Simulation summary

| Formula | System | Theory | Workfunction [eV] |
|---|---|---|---|
| tantalum diselenide | sheet | DFT (r2SCAN) | 5.53 |
| Hf2ZrSe6 | sheet, biaxial strain ε_∥ = -3% | DFT (PBE) | 5.10 |
| ordered W0.5Mo0.5Te2 | sheet, uniaxial strain of +2% parallel to the shortest primitive vector | DFT (PBE) | 4.54 |
| NbMoS4 | sheet, in-plane uniaxial ε = +1.5%, ⊥ shortest lattice translation, other dimensions kept constant | DFT (r2SCAN) | 6.18 |